[r²SCAN on HSE06 geometries] wurtzite AlN (space group P63mc), O on N's site next to Zr on Al's site, charge -1, spin 1/2, about Cs symmetry, nucleus: Al with 4 N at 1.85 to 1.89 Å, 3.32 Å from the atom with the most spin, mean of 2 alike: quadrupole coupling constant CQ(²⁷Al) = -2.37 MHz, atomic spin population (Voronoi partitioning) = 0.006 electrons
[DD-PBE0 on HSE06 geometries] α-alumina, N_O-Cuᵢ associate, charge +3, spin 3/2, about C1 symmetry, nucleus: Al with 5 O at 1.78 to 2.03 Å, 1 N at 1.99 Å and 1 Cu at 2.28 Å, 1.99 Å from the atom with the most spin: quadrupole coupling constant CQ(²⁷Al) = -4.85 MHz, atomic spin population (Voronoi partitioning) = -0.005 electrons
[HSE06] hexagonal lanthanum oxide (space group P3̄m1), Al_La-N_O associate, charge +2, spin 1/2, on the O site with 4 La at a mean 2.39 Å, about C1 symmetry, nucleus: Al with 3 O at 1.78 Å and 1 N at 1.94 Å, part of the defect, 1.94 Å from the atom with the most spin: quadrupole coupling constant CQ(²⁷Al) = -9.26 MHz, ηQ = 0.61, atomic spin population (Voronoi partitioning) = 0.005 electrons, s-projected spin magnetization within the atom's PAW sphere = -0.003 electrons, p-orbital spin population in the atom's PAW sphere = -0.002 electrons, integrated d spin density inside the atomic PAW sphere = 0.003 electrons
[r²SCAN on HSE06 geometries] ordered Hf₀.₅Zr₀.₅O₂ (space group Pc), Al_Zr-Sc_Hf associate, polar orthorhombic phase, Hf and Zr in alternate (001) planes, charge -1, spin 1/2, about C1 symmetry, nucleus: Al with 6 O at 1.92 to 2.00 Å, part of the defect, 1.94 Å from the atom with the most spin (remark: this charge is never the stable one): quadrupole coupling constant CQ(²⁷Al) = 2.88 MHz, atomic spin population (Voronoi partitioning) = -0.009 electrons